{"compound": "Tl₂TeBr₆", "space_group": "I4/m, No. 87", "method": "rev-vdW-DF2", "magnetic moment [μB per atom]": 0.00}
{"compound": "MnC6I2", "space_group": "P-3m1", "method": "r2SCAN+rVV10", "remark": "the magnetic order is undecided", "magnetic moment [μB per atom]": 0.56}
{"compound": "half-Heusler LiMgBi", "method": "HSE06", "magnetic moment [μB per atom]": 0.00}
{"compound": "ScAuSi", "space_group": "F-43m", "method": "r2SCAN+rVV10", "magnetic moment [μB per atom]": 0.00}
{"compound": "NH₄Se₂Br₃", "space_group": "C2, No. 5", "method": "r2SCAN", "magnetic moment [μB per atom]": 0.00}
{"compound": "HfPdAl", "space_group": "P-62m", "method": "r2SCAN", "magnetic moment [μB per atom]": 0.00}
{"compound": "shandite-type Rh₃Sn₂S₂", "method": "r2SCAN", "magnetic moment [μB per atom]": 0.08}
{"compound": "LiCr₂SbO₆", "space_group": "Pmn2₁, No. 31", "method": "r2SCAN", "magnetic moment [μB per atom]": 0.00}
{"compound": "BaMg₂Si₂", "space_group": "I4/mmm, No. 139", "method": "r2SCAN", "magnetic moment [μB per atom]": 0.00}
{"compound": "H₂SO₄", "space_group": "P2₁/c, No. 14", "method": "r2SCAN+D4", "magnetic moment [μB per atom]": 0.00}
{"compound": "K₂Cd(N₃)₄", "space_group": "C2, No. 5", "method": "r2SCAN", "magnetic moment [μB per atom]": 0.00}
{"compound": "YZrAl3C4", "space_group": "P63mc", "method": "r2SCAN", "magnetic moment [μB per atom]": 0.00}